Simulation summary

We ran HSE06 with spin–orbit coupling on electron transport in monoclinic Ba2Sb2O2Se3 (space group C2/m, no. 12) and found that its thermopower at 900 K for a doping level of 1e+18 cm⁻³ is -644 uV/K, its thermopower at 900 K for a doping level of 1e+19 cm⁻³ is -446 uV/K, its thermopower at 900 K for a doping level of 1e+20 cm⁻³ is -247 uV/K and its thermopower at 900 K for a doping level of 1e+21 cm⁻³ is -46 uV/K. We ran r²SCAN on orthorhombic Dy2OS2 (space group Pnma, no. 62) (at 300 kelvin) and found that its lattice thermal conductivity κL is 4.5 W/m-K, its κ_lat without phonon-isotope scattering is 4.5 W/m-K, its lattice thermal conductivity at a crystallite size of 100 nm is 2.8 W/m-K, its lattice thermal diffusivity is 2.4 mm²/s, its CV is 1.85 MJ/(m³ K) and its heat-capacity-weighted relative anharmonic linewidth (% of phonon frequency) is 1.5. When tetragonal CdMgS2 (space group I-42d, no. 122) (at 300 kelvin) is calculated with r²SCAN, the wavenumber below which vibrational modes carry 50% of the heat current is 33 1/cm and the wavenumber below which vibrational modes carry 90% of the heat current is 79 1/cm. When orthorhombic Zn3HgO4 (space group Pmn21, no. 31) is calculated with r²SCAN, the shortest Zn–O distance is 1.96 angstrom and the shortest Hg–O distance is 2.25 angstrom.